According to HSE06, MgTaNi$_{2}$ [P4/mmm, no. 123] (remark: doubtful: it includes the strain energy of another functional's geometry) has a formation energy of -0.19 eV/atom. At the LDA level, manganese(II) oxide [R$\bar{3}$m, no. 166] (under -3.6% of biaxial strain in the (0001) plane) shows a largest on-site spin moment of 4.531 μ_B. As measured, unstrained MnO (AF rB1 (rhombohedrally distorted B1), R-3m) has an ordered moment of 4.45 μB (for Mn).